ScRhSi3 (Cmmm) by r²SCAN+D3(BJ)+SOC → density of states N(E) averaged over approximately EF ± 0.4 eV 0.403 states/eV per atom
Sr2SnGe2 (P4/mbm) by BEEF-vdW → density of states N(E) averaged over approximately EF ± 0.4 eV 0.468 states/eV per atom
SrMg6Ge2 (P4/mmm), As atom occupying a Ge lattice site (As_Ge), 1 of 8 replaced by HSE06 → density of states N(E) averaged over approximately EF ± 0.4 eV 0.288 states/eV per atom
In3Se4 (C2/m) by OFR2 → density of states N(E) averaged over approximately EF ± 0.4 eV 0.178 states/eV per atom
Nb2CN (P-6m2), neutral N antisite on the C site (N_C), supercell size: 32 atoms by vdW-DF-C09 → density of states N(E) averaged over approximately EF ± 0.4 eV 0.384 states/eV per atom
LaAg8Te6 (R-3), Sb substituting for Ag (7-fold site), 1 in 16 by PBEsol → density of states N(E) averaged over approximately EF ± 0.4 eV 0.107 states/eV per atom
Ca2InBi5 (I4/mmm) by TM → density of states N(E) averaged over approximately EF ± 0.4 eV 0.500 states/eV per atom
Mg8LaAg4 (I4/mmm) by r2SCAN → density of states N(E) averaged over approximately EF ± 0.4 eV 0.498 states/eV per atom
H-phase Ti2AlC by LDA → density of states N(E) averaged over approximately EF ± 0.4 eV 0.393 states/eV per atom
IrRh2Co4 (C2/m) by HSE06 → density of states N(E) averaged over approximately EF ± 0.4 eV 0.460 states/eV per atom, spin polarisation in the vicinity of the Fermi level -47.00 %, largest local magnetic moment (spin contribution) 2.218 Bohr magnetons
CoAl5 (P-3m1), Pb substituting for Al (site 2 of 3), 1 in 20 by LDA → density of states N(E) averaged over approximately EF ± 0.4 eV 0.586 states/eV per atom, M_tot per cell 0.000 Bohr magnetons, largest local magnetic moment (spin contribution) 0.000 Bohr magnetons
ZrTaNi4Si4 (Cmmm) by SG4 → density of states N(E) averaged over approximately EF ± 0.4 eV 0.569 states/eV per atom, Voigt–Reuss–Hill shear modulus 87.54 GPa, E_VRH 229.4 GPa, maximum phonon frequency at Γ (simulation cell) 541.8 1/cm, alloy formation enthalpy from the I4/mmm parent compounds TaNi2Si2 and ZrNi2Si2 5.304 meV/atom, ν_VRH 0.310
TiNb2Co8Al (Fmm2) by PBEsol (remark: doubtful: the average over energy may be far from the value at the Fermi level itself, and can even change the other way) → density of states N(E) averaged over approximately EF ± 0.4 eV 0.909 states/eV per atom
MgZr6Bi2 (P31m), neutral Mg antisite on the Zr site (Mg_Zr) (12-fold site), supercell size: 27 atoms by PBEsol → density of states N(E) averaged over approximately EF ± 0.4 eV 0.829 states/eV per atom
Hf4AuSnN2 (P-6m2), neutral Hf antisite on the Au site (Hf_Au), supercell size: 32 atoms by PBEsol → density of states N(E) averaged over approximately EF ± 0.4 eV 0.442 states/eV per atom
BaRhCu2 (R3m) by PBEsol → density of states N(E) averaged over approximately EF ± 0.4 eV 0.575 states/eV per atom
Si7C3 (Cm) by SG4 → density of states N(E) averaged over approximately EF ± 0.4 eV 0.196 states/eV per atom
PrBi2O4I (P4/mmm) by PBEsol+SOC → density of states N(E) averaged over approximately EF ± 0.4 eV 0.768 states/eV per atom, largest local magnetic moment (spin contribution) 1.707 Bohr magnetons, maximum absolute local orbital moment 1.400 Bohr magnetons
A15 V3Ge by r²SCAN-L → density of states N(E) averaged over approximately EF ± 0.4 eV 1.262 states/eV per atom
PtCu6Zn (P-6m2) by AM05 → density of states N(E) averaged over approximately EF ± 0.4 eV 0.348 states/eV per atom
Ca2Cu4AlGe3 (C222), Co atom occupying a Cu lattice site (Co_Cu) (site 2 of 3), 1 of 12 replaced by r2SCAN → density of states N(E) averaged over approximately EF ± 0.4 eV 0.390 states/eV per atom, spin polarisation in the vicinity of the Fermi level -2.57 %, M_tot per cell 1.476 Bohr magnetons, largest local magnetic moment (spin contribution) 1.400 Bohr magnetons
U2CrN3 (Immm), S substituting for N (next to 2 Cr), 6.67% S by TASK → density of states N(E) averaged over approximately EF ± 0.4 eV 1.069 states/eV per atom, spin polarisation in the vicinity of the Fermi level 67.28 %, M_tot per cell 33.68 Bohr magnetons, largest local magnetic moment (spin contribution) 2.810 Bohr magnetons
CrCuAl2 (P4/mmm), Ni substituting for Cr, 1 in 8 by r2SCAN → density of states N(E) averaged over approximately EF ± 0.4 eV 0.391 states/eV per atom, spin polarisation in the vicinity of the Fermi level 5.86 %, M_tot per cell 16.83 Bohr magnetons, largest local magnetic moment (spin contribution) 2.918 Bohr magnetons
AlB2-type scandium diboride (P6/mmm), Mo atom occupying a Sc lattice site (Mo_Sc), 1 of 18 replaced by r²SCAN+D3(BJ)+SOC → density of states N(E) averaged over approximately EF ± 0.4 eV 0.250 states/eV per atom
Co2HfSi2 (I4/mmm) by BLYP → density of states N(E) averaged over approximately EF ± 0.4 eV 0.548 states/eV per atom
L12 Ni3Fe (Pm-3m), Zr atom occupying a Fe lattice site (Zr_Fe), 1 of 8 replaced by r²SCAN+rVV10 → density of states N(E) averaged over approximately EF ± 0.4 eV 0.568 states/eV per atom, spin polarisation in the vicinity of the Fermi level -54.10 %, M_tot per cell 37.63 Bohr magnetons, largest local magnetic moment (spin contribution) 3.286 Bohr magnetons
L12 VRh3, Mn atom occupying a vanadium lattice site (Mn_V), 1 of 8 replaced by r2SCAN → density of states N(E) averaged over approximately EF ± 0.4 eV 0.733 states/eV per atom, spin polarisation in the vicinity of the Fermi level 7.81 %, M_tot per cell 4.046 Bohr magnetons, largest local magnetic moment (spin contribution) 4.006 Bohr magnetons
PtNi7Ge8 (Cm), Ag atom occupying a Ni lattice site (Ag_Ni) (site 4 of 5), 1 of 14 replaced by HSE06 → density of states N(E) averaged over approximately EF ± 0.4 eV 0.238 states/eV per atom
Co2Pt3 (I4/mmm) by r2SCAN → density of states N(E) averaged over approximately EF ± 0.4 eV 0.787 states/eV per atom, spin polarisation in the vicinity of the Fermi level -57.63 %, largest local magnetic moment (spin contribution) 2.176 Bohr magnetons
Ti7Sn4 (C2/m) by PBEsol → density of states N(E) averaged over approximately EF ± 0.4 eV 1.028 states/eV per atom
Si11C (P-4m2) by SOGGA → density of states N(E) averaged over approximately EF ± 0.4 eV 0.076 states/eV per atom
Pd3AuTe8 (C2/m) by HSE06 → density of states N(E) averaged over approximately EF ± 0.4 eV 0.400 states/eV per atom